Calculations on CsWO3 (Pm-3m) with r²SCAN yield a compression modulus of 207 GPa.

With r²SCAN, we obtain for CsIO3 (R3m, No. 160) a compression modulus of 23 GPa.

Calculations on ZnPt2O5 (Pmn21) with GGA-PBEsol yield a compression modulus of 208 GPa.

With r2SCAN+rVV10, we obtain for ordered Ga0.5Al0.5N (Pmn2_1, No. 31) a compression modulus of 206 GPa.